Simulation summary

SiHMe3 adsorbed on bare Cu2O(111), undissociated, 0.81 molecules/nm²; r2SCAN+rVV10 (remark: at best metastable, as a reacted form is lower in r2SCAN+rVV10); shortest interfacial Si-Cu bond, adsorbate Si to substrate Cu: 2.75 Å; shortest interfacial H-Cu bond, adsorbate H to substrate Cu: 1.56 Å; maximum change in Si–H bond length upon adsorption: 0.078 Å; maximum change in Si–C bond length upon adsorption: -0.010 Å